Compound	Symmetry	Functional	Remark	Energy relative to the Fmm2 order [meV/atom]
Cu2HgSiSe2Te2	C2, No. 5	PBEsol+D3	doubtful: it includes the strain energy of another functional's geometry	19.24
Ag2HgGeSe2Te2	P1, No. 1	DFT (PBEsol)	-	37.20
Ag2HgSnS2Se2	Amm2, No. 38	DFT (PBEsol)	-	1.020
Cu2ZnTiS2Se2	C2, No. 5	hybrid DFT (HSE06)	doubtful: it includes the strain energy of another functional's geometry	-1.017